Within r2SCAN, Cr4Mo3V (space group #47) is found to have a nearest neighbours (Mo–Cr) of 2.57 Å and a nearest neighbours (V–Cr) of 2.58 Å. Ba4Au2Bi5 (space group P2/m) was studied in r2SCAN+rVV10, where its nearest neighbours (Au–Au) equals 2.69 Å, its nearest neighbours (Au–Bi) equals 2.84 Å, its nearest neighbours (Bi–Bi) equals 3.12 Å, its nearest neighbours (Ba–Au) equals 3.55 Å and its nearest neighbours (Ba–Bi) equals 3.57 Å.